Calculated properties

Formula & Space group & Theory & Remark & Formation energy from the elements [eV per atom] \\
\hline
NbSe & P6_3/mmc & RPA@r2SCAN & - & -0.7 \\
Sn3S2Se2Te2 & P3m1 & LDA & - & -0.3 \\
LuAu5 & F-43m & HSE & - & -0.4 \\
PbB2HfSe6 & R-3 & MS-B86bl & - & -0.4 \\
Ir2PdGa & P4/mmm & r²SCAN & - & -0.1 \\
LiRh2Al & Fm-3m & PET-OMat-S (machine-learned potential) & - & -0.7 \\
CdZn7S6Se2 & P3m1 & PET-OMAD-S (machine-learned potential) & - & -0.7 \\
MoPtAl2 & P4/mmm & r²SCAN & - & -0.6 \\
NiRu2 & P-3m1 & optB88-vdW & - & 0.1 \\
MgNi3Ag2 & P-3m1 & RPA@r2SCAN & - & 0.1 \\
Ag2PbO2 & C2/c & r²SCAN & - & -0.6 \\
Au4PdSn3 & Pmm2 & r2SCAN+SOC & - & -0.1 \\
GeC3 & Imm2 & GGA-PBEsol & - & 0.7 \\
VCu & Pm-3m & HSE & - & 0.4 \\
AgPdCuSn & I-4m2 & r2SCAN+SOC & - & -0.1 \\
Sn2GeSiAs4 & I-42m & BEEF-vdW & - & 0.2 \\
PtPd3 & Cmmm & MS0 & - & 0.0 \\
MgCu2-type BaPd2 & - & HSE & doubtful: it includes the strain energy of another functional's geometry & -0.8 \\
Hg3SSe2 & I-4m2 & r²SCAN & - & -0.2 \\
BaCu2Ga2 & I4/mmm & HSE & doubtful: it includes the strain energy of another functional's geometry & -0.2 \\
Ag5In & C2/m & HSE & - & -0.1 \\
Mg2HgZn3Te6 & P3m1 & PET-OMat-S (machine-learned potential) & - & -0.5 \\
SrMg2Si2 & I4/mmm & WC & doubtful: it includes the strain energy of another functional's geometry & -0.4 \\
Sc2CS & P6_3/mmc & r²SCAN & - & -1.6 \\